DFT results

GaP, Cl on the P site (Cl_P), charge state +2, free-carrier scattering neglected | HSE06 (partly with r2SCAN force constants) + T-matrix and Boltzmann transport (remark: the same calculation in r2SCAN missed its lab check on dopants that give free carriers; the defect's scattering is probably a little low) | defect concentration for a 10% reduction in lattice thermal conductivity at 300 K: 1.1e+18 per cm³ | defect concentration for a 50% reduction in lattice thermal conductivity at 300 K: 2.7e+19 per cm³
anatase TiO2 in I41/amd, Si migration by the interstitial mechanism, path: the lowest for long-range travel, charge +4 | r2SCAN (remark: not checked against measurements) | ΔP_min, lowest principal value of the transition-state elastic dipole tensor less the orientational average of the ground-state one (P > 0 for expansion): -4.4 eV | second-largest eigenvalue of the migration dipole tensor P_sad − ⟨Pgs⟩, ground state averaged over its orientations, positive sign for dilation: -3.4 eV | highest principal value of the activation elastic dipole tensor (saddle point minus orientation-averaged ground state, positive for expansion): -0.3 eV